Simulation summary

GGA-PBEsol run on InAs, tungsten-for-indium substitution (W_In), q = +1, spin state 2S = 2 finished: nearest-neighbor W–As distance (4 As atoms) = 2.45 Å